Compound; Case; Method; Remark; log10 of the diffusion pre-exponential factor D_0 in cm²/s, charge state +1, 100 to 400 °C
H_i in a-In-Ga-Zn-O (In:Ga:Zn = 1:3:6); 154-atom supercell, sample 1; DD-PBE0 + transition-state theory with r²SCAN prefactors; "a learned potential made the glass; the activation energy is too high, to judge by measurements"; -1.6